DFT results

## B1 F10 P1 Sr1 (P-62m)
r2SCAN meta-GGA results
remark: has imaginary modes
ion-clamped dielectric constant: 1.87
refractive index: 1.37
birefringence Δn: 0.003
R (below Eg): 0.024
αe: 9.13 Å³ per formula unit
highest infrared-active longitudinal optical mode frequency: 1135 1/cm

## Ba2 F6 Fe1 (Cmce)
HSE06 hybrid DFT results
ion-clamped dielectric constant: 2.23
refractive index: 1.49
birefringence Δn: 0.008
R (below Eg): 0.039
αe: 11.3 Å³ per formula unit

## rock-salt BaO (Fm-3m)
HSE06 hybrid DFT results
ion-clamped dielectric constant: 3.67
refractive index: 1.92
birefringence Δn: 0.000
R (below Eg): 0.099
αe: 4.79 Å³ per formula unit
lab value: electronic permittivity 4 (298 K), refractive index 1.98 (at 589.3 nm, 293 K)

## Al1 Ca3 Na3 P4 (P6_3mc)
HSE06 hybrid DFT results
ion-clamped dielectric constant: 6.15
refractive index: 2.48
birefringence Δn: 0.091
R (below Eg): 0.181
αe: 38.5 Å³ per formula unit

## La3Ga5GeO14 (P321)
HSE06 hybrid DFT results
ion-clamped dielectric constant: 3.61
refractive index: 1.90
birefringence Δn: 0.006
R (below Eg): 0.096
αe: 33.0 Å³ per formula unit

## F8 La2 Sr1 (Cm)
r2SCAN meta-GGA results
ion-clamped dielectric constant: 2.45
lattice contribution to the permittivity ε_latt: 7.67
refractive index: 1.56
birefringence Δn: 0.054
R (below Eg): 0.048
αe: 13.2 Å³ per formula unit

## Al1 As1 (P4_2/mnm)
r2SCAN meta-GGA results
ion-clamped dielectric constant: 7.90
lattice contribution to the permittivity ε_latt: 2.05
refractive index: 2.81
birefringence Δn: 0.054
R (below Eg): 0.226
αe: 7.98 Å³ per formula unit
lab value: Al1 As1 (F-43m): electronic permittivity 8.5, refractive index 3.11 (at 633 nm)

## CsCOF3 (P21/c)
r2SCAN meta-GGA results
ion-clamped dielectric constant: 1.98
lattice contribution to the permittivity ε_latt: 3.23
refractive index: 1.41
birefringence Δn: 0.015
R (below Eg): 0.029
αe: 6.40 Å³ per formula unit

## MgZn2CrN4 (Pmn21)
HSE06 hybrid DFT results
ion-clamped dielectric constant: 6.69
refractive index: 2.59
birefringence Δn: 0.117
R (below Eg): 0.196
αe: 14.4 Å³ per formula unit

## Ge1 Li2 O3 (Cmc2_1)
HSE06 hybrid DFT results
ion-clamped dielectric constant: 2.77
refractive index: 1.67
birefringence Δn: 0.032
R (below Eg): 0.062
αe: 5.62 Å³ per formula unit
lab value: refractive index 1.73 (orthorhombic, at 589 nm)

## Ti(SeO3)2 (P21/c)
r2SCAN meta-GGA results
ion-clamped dielectric constant: 4.40
lattice contribution to the permittivity ε_latt: 22.4
refractive index: 2.10
birefringence Δn: 0.236
R (below Eg): 0.125
αe: 16.1 Å³ per formula unit

## Na1 Nd2 O6 Os1 (P2_1/c)
r2SCAN and HSE06 results
ion-clamped dielectric constant: 4.39
lattice contribution to the permittivity ε_latt: 11.7
refractive index: 2.10
birefringence Δn: 0.059
R (below Eg): 0.125
αe: 16.5 Å³ per formula unit

## K1 O12 Th2 V3 (C2/c)
HSE06 hybrid DFT results
ion-clamped dielectric constant: 3.78
refractive index: 1.94
birefringence Δn: 0.123
R (below Eg): 0.103
αe: 30.2 Å³ per formula unit

## Ba1 F6 Pd1 (R-3)
r2SCAN meta-GGA results
ion-clamped dielectric constant: 2.63
lattice contribution to the permittivity ε_latt: 4.93
refractive index: 1.62
birefringence Δn: 0.018
R (below Eg): 0.056
αe: 10.6 Å³ per formula unit

## I1 K3 O5 (P4/nmm)
HSE06 hybrid DFT results
ion-clamped dielectric constant: 2.54
refractive index: 1.59
birefringence Δn: 0.074
R (below Eg): 0.053
αe: 12.8 Å³ per formula unit

## alpha-BaZr(PO4)2 (C2/m)
r2SCAN meta-GGA results
ion-clamped dielectric constant: 2.89
lattice contribution to the permittivity ε_latt: 10.7
refractive index: 1.70
birefringence Δn: 0.029
R (below Eg): 0.067
αe: 16.6 Å³ per formula unit

## K1 La1 P2 S6 (P2_1/c)
HSE06 hybrid DFT results
ion-clamped dielectric constant: 4.51
refractive index: 2.12
birefringence Δn: 0.183
R (below Eg): 0.130
αe: 31.9 Å³ per formula unit

## Ca3 O9 Si2 Zr1 (P2_1/c)
r2SCAN meta-GGA results
ion-clamped dielectric constant: 3.12
lattice contribution to the permittivity ε_latt: 8.44
refractive index: 1.77
birefringence Δn: 0.027
R (below Eg): 0.077
αe: 19.3 Å³ per formula unit
lab value: refractive index 1.652 (baghdadite, at 589 nm, least principal value)

## kaliochalcite (KCu2H3S2O10)
HSE06 hybrid DFT results
ion-clamped dielectric constant: 2.75
refractive index: 1.66
birefringence Δn: 0.091
R (below Eg): 0.061
αe: 16.7 Å³ per formula unit

## Ge4 Mn1 O12 Y2 (Cmme)
r2SCAN+U and HSE06 results
ion-clamped dielectric constant: 3.29
lattice contribution to the permittivity ε_latt: 8.82
refractive index: 1.81
birefringence Δn: 0.012
R (below Eg): 0.084
αe: 25.4 Å³ per formula unit

## K1 Ni1 P1 S4 (P4_2/mnm)
HSE06 hybrid DFT results
ion-clamped dielectric constant: 3.76
refractive index: 1.94
birefringence Δn: 0.269
R (below Eg): 0.102
αe: 20.5 Å³ per formula unit

## Mg1 Sb4 Se7 (P-3m1)
r2SCAN and r2SCAN+rVV10 results
ion-clamped dielectric constant: 17.1
lattice contribution to the permittivity ε_latt: 69.7
refractive index: 4.14
birefringence Δn: 0.997
R (below Eg): 0.373
αe: 63.2 Å³ per formula unit

## BaP2 (P21/c)
r2SCAN and r2SCAN+rVV10 results
ion-clamped dielectric constant: 9.44
refractive index: 3.07
birefringence Δn: 0.525
R (below Eg): 0.259
αe: 14.1 Å³ per formula unit
highest infrared-active longitudinal optical mode frequency: 421 1/cm

## Ba1 Cu1 F4 (Cmc2_1)
r2SCAN and HSE06 results
ion-clamped dielectric constant: 2.44
lattice contribution to the permittivity ε_latt: 8.48
refractive index: 1.56
birefringence Δn: 0.043
R (below Eg): 0.048
αe: 6.66 Å³ per formula unit